Calculated properties

According to PET-MAD-S 1.6 (machine-learned potential), CdNb5 (Cmmm) (remark: without LO-TO splitting) has a top optical phonon of 222 cm-1.

According to EAM (force field), AuPdTa6 (P4/mmm) (remark: without LO-TO splitting) has a top optical phonon of 152 cm-1.